{"compound": "the reaction PF3* → PF2* + F* on Al-terminated NiAl(100)", "method": "harmonic transition-state theory on RPBE//rev-vdW-DF2", "remark": "an adsorbate has partly split; further bonds break past the saddle", "log10 of the backward rate constant in s⁻¹ (300 °C, per site at unit coverages)": -2.9}